SOGGA run on TiIr2Al in Fm-3m (remark: without LO-TO splitting) finished: top optical phonon = 323 cm-1
PBEsol run on TiAu₂ in I4/mmm, #139 finished: net moment = 0.1 μB/atom
PBE0 run on RbNaZnO₂ in C2/m, #12 finished: calculated band gap = 3.9 eV
r2SCAN run on TaPdGeSi in Pmn2₁, #31 finished: elastic Debye temperature = 293.7 K